{"formula": "SnPd2Li", "sg": "Fm-3m", "case": "platinum-for-palladium substitution, substitution level 1/16", "xc": "DFT-PBE", "density of states within about 0.4 eV of the Fermi energy [states/eV per atom]": 0.410}
{"formula": "GaInAsSb", "sg": "R3m", "xc": "DFT-PBE", "density of states within about 0.4 eV of the Fermi energy [states/eV per atom]": 0.124}
{"formula": "Si4C3Ge", "sg": "Amm2", "case": "neutral germanium-on-silicon antisite defect (next to 2 C), calculated in a cell of 32 atoms", "xc": "DFT-PBE", "density of states within about 0.4 eV of the Fermi energy [states/eV per atom]": 0.110}
{"formula": "MgLi7", "sg": "P-6m2", "xc": "DFT-PBE", "density of states within about 0.4 eV of the Fermi energy [states/eV per atom]": 0.451}
{"formula": "Nb", "sg": "Im-3m", "xc": "DFT-PBE", "remark": "doubtful", "density of states within about 0.4 eV of the Fermi energy [states/eV per atom]": 1.400}
{"formula": "SnSi3C2Ge2", "sg": "P3m1", "xc": "DFT (LDA)", "density of states within about 0.4 eV of the Fermi energy [states/eV per atom]": 0.134}
{"formula": "AlMoB MAB phase", "sg": "Cmcm", "xc": "SCAN", "density of states within about 0.4 eV of the Fermi energy [states/eV per atom]": 0.204}
{"formula": "Ti2IrPtSi4", "sg": "Pm", "xc": "DFT (r2SCAN)", "density of states within about 0.4 eV of the Fermi energy [states/eV per atom]": 0.409}
{"formula": "Cd3Se2Te", "sg": "P-3m1", "case": "bismuth-for-tellurium substitution, substitution level 1/4", "xc": "DFT (r2SCAN)", "density of states within about 0.4 eV of the Fermi energy [states/eV per atom]": 0.203}
{"formula": "khatyrkite (CuAl2)", "xc": "DFT (LDA)", "density of states within about 0.4 eV of the Fermi energy [states/eV per atom]": 0.350}
{"formula": "Al2AsI", "sg": "Cm", "xc": "r²SCAN+rVV10", "density of states within about 0.4 eV of the Fermi energy [states/eV per atom]": 0.104}
{"formula": "NbMoSe2Te2", "sg": "P-6m2", "case": "V substituting for Nb, 11.1% V", "xc": "PBE+D3(BJ)", "remark": "doubtful", "density of states within about 0.4 eV of the Fermi energy [states/eV per atom]": 0.452, "spin polarisation near the Fermi level [%]": -4.21}